First-principles data

* α-cristobalite SiO<sub>2</sub>(101) with a single-silanol density of 4.9 nm⁻², band of the O-H stretch of weakly hydrogen-bonded OH bonded to Si (2 modes per cell) at the reacting site after the step O-H* + Si(nPr)Cl3 → O-SiCl3* + C3H8, simulation cell of 1.6 nm²: rev-vdW-DF2 (remark: such values missed their lab check in r2SCAN+rVV10; the product may have lower forms) harmonic wavenumber (intensity-weighted mean) 3616 cm-1
* β-Si<sub>3</sub>N<sub>4</sub>(0001) with 6.0 NH<sub>2</sub>/nm² and 6.0 NH/nm², band of the rock of NH2 bonded to two Si (one mode per cell) at the reacting site before the step N-MoF5* + NH3 → N-MoF4(NH2)* + HF (earlier: MoF6 binds at N-H and loses F as HF; one surface proton had also moved), simulation cell of 1.5 nm²: GGA-PBEsol (remark: such values missed their lab check in r2SCAN+rVV10; less sure, as it couples to atoms that were held) harmonic wavenumber 819 cm-1
* OH/H-terminated Si(100)-(2×1) (one of each per dimer, all OH on the same side of the dimer row), band of the symmetric Mo-O stretch of O bonded to Mo (one mode per cell) at the reacting site after the step O-H* + MoO2Cl2 → O-MoO2Cl* + HCl, simulation cell of 1.2 nm²: rev-vdW-DF2 (remark: the product may have lower forms) harmonic wavenumber 976 cm-1
* 4H-SiC (space group P63mc), Ti on Si's site next to interstitial O, 4H polytype, charge 0, Cs symmetry, local vibrational mode: the 2nd highest of 2, in a phonon gap: r²SCAN (remark: its lab check passed, but had no case like this; the structure may be metastable in r2SCAN) harmonic wavenumber 681 cm-1, harmonic wavenumber (¹⁸O in place of ¹⁶O at the defect's O) 674 cm-1, harmonic wavenumber (¹³C in place of ¹²C at a C 1.40 Å from the defect's O) 670 cm-1
* hafnon (hafnium orthosilicate), H<sub>i</sub>-V<sub>Hf</sub>, charge -1, C1 symmetry, local vibrational mode: the 3rd highest of 3 found about its light atoms, in a phonon gap: HSE06 at r²SCAN's lattice (remark: its lab check passed, but had no case like this; further local modes may be missing; may lie within the host's longitudinal optical band) harmonic wavenumber 730 cm-1
* alpha-aluminum oxide, H<sub>i</sub>-Zn<sub>Al</sub>, charge 0, C1 symmetry, local vibrational mode: the highest of 3, mainly a stretch of O-H: RPBE at r²SCAN's lattice (remark: rough, as the stretch pulls hard on its neighbours) harmonic wavenumber 3077 cm-1
* monoclinic hafnia, H<sub>i</sub> defect, charge +1, C1 symmetry, local vibrational mode: the 2nd highest of 2, a bend or wag of H across its bond to O: PBEsol at r²SCAN's lattice harmonic wavenumber 926 cm-1
* zinc-blende gallium(III) phosphide, P<sub>Ga</sub> defect, charge +2, Td symmetry, local vibrational mode: the only one found about its light atoms, 3-fold degenerate: r²SCAN (remark: further local modes may be missing; may lie within the host's longitudinal optical band) harmonic wavenumber 421 cm-1, harmonic wavenumber (64-site cell, one k-point) 417 cm-1